Computed values

HSE06 hybrid DFT predicts that LuPb2(101) surface (I4/mmm) (10.9 Å film) (remark: doubtful) has a density of states within about 0.2 eV of the Fermi level of 0.610 states/eV per atom.
HSE06 hybrid DFT predicts that RhZnSb (F-43m) has a density of states within about 0.2 eV of the Fermi level of 0.411 states/eV per atom and a mean Fermi velocity of 10.19 10⁵ m/s.
HISS predicts that ZrAg5(110) surface (P4/mmm) (6.2 Å film) has a density of states within about 0.2 eV of the Fermi level of 0.375 states/eV per atom.
GGA-PBEsol gives the (110) surface of CaAuBi (F-43m) (14.5 Å film) a density of states within about 0.2 eV of the Fermi level of 0.199 states/eV per atom.
vdW-DF2 predicts that a (110) film of MnPd4Cu4 (about 11 Å thick (on the ordered crystal's own axes)) has a density of states within about 0.2 eV of the Fermi level of 0.438 states/eV per atom, a spin polarisation near the Fermi level of -1.32 % and a largest spin moment on one atom of 3.558 μB.
HSE06 hybrid DFT predicts that HfAs(010) surface (Cmcm) (9.7 Å film) has a density of states within about 0.2 eV of the Fermi level of 0.461 states/eV per atom.
r2SCAN meta-GGA gives the (10-10) surface of CaNi2Ga (P63/mmc) (10.6 Å film) (remark: doubtful) a density of states within about 0.2 eV of the Fermi level of 0.791 states/eV per atom.
r2SCAN meta-GGA gives a 2D sheet of ordered Hf0.5Ti0.5VSe4 (C2/m) (2 layers) a density of states within about 0.2 eV of the Fermi level of 0.283 states/eV per atom, a spin polarisation near the Fermi level of 63.58 % and a largest spin moment on one atom of 1.409 μB.